Within r²SCAN ΔSCF on r²SCAN+rVV10 geometries, a Cl atom (in AlCl2; bonded to Al, and to Hf of the surface) of reacted AlCl3 (split into AlCl2 (on Hf and O) and Cl (on Hf)) on clean monoclinic HfO2(001) slab (surface coverage 0.95 nm⁻²) (remark: not checked against measurements; the surface is metastable, as it has a lower form; other products may be lower) is found to have a core-level Cl 2p3/2 binding-energy shift (relative to Cl bonded to Al in gaseous AlCl3) of -2.02 eV, an initial-state part of the Cl 2p3/2 shift (relative to Cl bonded to Al in gaseous AlCl3) of -0.51 eV and a final-state (screening) part of the Cl 2p3/2 shift (relative to Cl bonded to Al in gaseous AlCl3) of -1.51 eV.